According to RPBE//rev-vdW-DF2, the SiCl₃–H bond-breaking step SiHCl₃* → SiCl₃* + H* on Si-terminated t-WSi₂(112) with 4.8 CH₃ nm⁻² preadsorbed (surface cell area 1.24 nm²) (remark: the layer rearranges into a higher form than its reference, and a lower one may exist; the reactant is unbound in this method, so this means little) has an activation barrier from the adsorbed reactant of 2.40 eV.
At the PBEsol ΔSCF on HSE06 geometries level, an O atom (bonded to 4 Hf at 2.03 to 2.69 Å; 4.5 Å from the defect's centre; 5.3 Å into the amorphous HfO2 from the interface) at interstitial H (charge -1; 2.9 Å into the amorphous HfO2 from the interface) in a stack of amorphous HfO2 on amorphous SiO2 (remark: atoms' shifts narrowly missed their lab check; one small model of the interface; includes a wider rearrangement of the stack) shows a core-level O 1s binding-energy shift (relative to the same atom without the defect) of -0.52 eV, an initial-state part of the O 1s shift (relative to the same atom without the defect) of -0.49 eV and a final-state (screening) part of the O 1s shift (relative to the same atom without the defect) of -0.03 eV.
At the DFT-HSE06 level, the Sb(Si)–Zn(Si) pair in Si (lowest-energy structure taken separately for each charge) shows a transition level above valence band (0/-1) of 0.31 eV, a pressure coefficient of the transition level's height above the valence band (0/-1) of -4 meV/GPa and a pressure coefficient of the transition level's depth below the conduction band (0/-1) of -13 meV/GPa.
According to DFT-r2SCAN, Mn at the Σ11 (113)[1-10] symmetric tilt grain boundary in bcc Mo (1.01 solute atoms per nm²) (remark: this method missed its lab check) has a segregation energy from its most stable site in bulk Mo (negative if bound) (most stable site) of -0.69 eV.
At the DFT-HSE06 level, the Si dangling bond with one O and two C back-bonds close to the interface between a SiO₂ overlayer and 3C-SiC(001) (0.7 Å into the 3C-SiC from interface 1, total charge 0, reaction: Si• + H2 → Si-H + H) (remark: one path at one site in one model; this method missed its lab check) shows an energy of the initial state relative to the neutral dangling bond alone and H2 in the gas of 0.32 eV, an energy of the transition state relative to the neutral dangling bond alone and H2 in the gas of 1.02 eV, an energy of the final state relative to the neutral dangling bond alone and H2 in the gas of 0.96 eV and a reaction energy from separated reactants to separated products of 0.76 eV.
At the PBEsol on HSE06 geometries level, Mn on Si's site in zinc-blende SiGe (F-43m) (an ordered alloy, charge -2, spin 5/2, about Td symmetry, nucleus: Si with 4 Ge at 2.37 to 2.41 Å, 3.94 Å from the atom with the most spin, mean of 12 alike) shows a net spin on the atom (in its Voronoi cell) of 0.019 electrons.
At the DFT-r2SCAN level, the point defect In(Ta) in ferroelectric Bi₂O₉SrTa₂ shows a unpaired electrons (charge -1) of 1 and a unpaired electrons (charge -2) of 0.0.
According to r2SCAN+rVV10, rock-salt ZnO with 4.17% of the cations replaced by Li and 2.08% of the O atoms removed for charge neutrality (zero external stress, random alloy modelled by one Zn₄₆Li₂O₄₇ SQS) (remark: this method missed its lab check) has an energy relative to the wurtzite phase of 117.8 meV per formula unit.
At the HSE06-D3(BJ)//r2SCAN+rVV10 with a ωB97M-V cluster correction level, the reaction N-H* + Ta(NtBu)(NEt2)3 → N-Ta(NHtBu)(NEt2)3* (addition across a double bond) on β-phase Si₃N₄(0001) at coverages of 6.0 NH₂ nm⁻² and 6.0 NH nm⁻² (1.50 nm² supercell) (remark: not checked against measurements) shows an activation barrier (from the adsorbed state) of 1.85 eV, a transition-state energy (relative to the separated reactants) of 0.79 eV, a reverse barrier of 0.50 eV and an overall barrier (largest rise from any state to a later one) of 1.85 eV.
According to transition-state theory on r2SCAN+rVV10, the isolated W adatom on Cu(111) at an A step (square microfacet) (remark: this method missed its lab check on barriers; the adatom is metastable, as it's lower once it enters or rearranges the surface; only a scale, as the barrier is under 3 kT) has a rate per path of hopping on the terrace (25 °C) of 5.8e+10 s⁻¹, a rate per path of hopping on the terrace (100 °C) of 1.1e+11 s⁻¹, a rate per path of hopping on the terrace (250 °C) of 2.1e+11 s⁻¹ and a rate per path of hopping on the terrace (400 °C) of 3.1e+11 s⁻¹.
According to RPBE on r2SCAN geometries, the point defect Ta(Si) in NiSi₂ (#225) (remark: not checked against measurements) has a solution energy (against bulk Ta and bulk Si) of 0.72 eV.
At the r2SCAN+rVV10 level, a single Ag adatom on Ru(0001) under 3% of biaxial compression (remark: this method missed its lab check on metal adatoms) shows an adsorption energy from the free atom (negative if bound) of -2.969 eV.